First-principles data

When P guest atoms at the symmetric (20-21)[1-210] tilt boundary of hcp Ru (1.39 solute atoms per nm²) is calculated with PBEsol (remark: the same calculation in r2SCAN missed its lab check), the segregation energy at the most stable site, relative to the most stable site in bulk Ru (negative = bound) is -1.32 eV.